{"formula": "orthorhombic Ni2P", "sg": "Pnma", "xc": "DFT (PBEsol)", "calculated energy gap [eV]": 0.00, "measured": "Ni2P (P-62m): band gap 0 eV (metallic, no gap)"}
{"formula": "hexagonal TiWN2", "sg": "P-6m2", "case": "-1% (0001) biaxial strain", "xc": "rev-vdW-DF2", "average electron speed at the Fermi level [10⁵ m/s]": 2.325}
{"formula": "CrGaBr6", "case": "2D sheet", "xc": "hybrid DFT (HSE06)", "total magnetic moment per atom [μ_B/atom]": 0.38}
{"formula": "monoclinic AgCu5Sn2", "sg": "Pm", "case": "+0.75% axial strain in the [100] direction", "xc": "PET-OMAD-S (machine-learned potential)", "elastic strain energy [meV/atom]": 0.171, "stress along the uniaxial loading direction (positive for tension) [GPa]": 0.499}
{"formula": "tetragonal Sb2POBr", "sg": "P4/nmm", "xc": "SevenNet-0 (machine-learned potential)", "remark": "without LO-TO splitting", "top zone-centre optical mode [1/cm]": 447}
{"formula": "Sn2PbSi5", "sg": "Cmm2", "xc": "WC", "remark": "doubtful: it includes the strain energy of another functional's geometry", "ΔE_f [eV atom⁻¹]": 0.23}
{"formula": "trigonal SnSi5C6", "sg": "P3m1", "case": "-2.4% biaxial strain parallel to (0001), zero out-of-plane strain", "xc": "PET-OMat-S (machine-learned potential)", "elastic strain energy [meV/atom]": 21.14, "average of the two in-plane principal stresses (tension taken as positive) [GPa]": -13.04}
{"formula": "trigonal Sn3S4Se2", "sg": "P-3m1", "xc": "rVV10", "average volume per atom [A^3/atom]": 24.7}
{"formula": "tetragonal Mg2GaVP4", "sg": "I-4", "xc": "optB88-vdW", "average volume per atom [A^3/atom]": 22.7}
{"formula": "orthorhombic TaMo2ReS8", "sg": "Pmm2", "case": "-1% (010) biaxial strain", "xc": "rev-vdW-DF2", "average volume per atom [A^3/atom]": 17.8}
{"formula": "VGe3", "sg": "Pm-3n", "xc": "SCAN", "calculated energy gap [eV]": 0.00}
{"formula": "fluorite-type PtSn2", "case": "-1.6% (001) biaxial strain", "xc": "DFT (PBEsol)", "near-Fermi-level density of states (DOS, window half-width ≈ 0.2 eV) [states/eV per atom]": 0.338, "average electron speed at the Fermi level [10⁵ m/s]": 8.895, "elastic strain energy [meV/atom]": 4.614, "average of the two in-plane principal stresses (tension taken as positive) [GPa]": -2.244}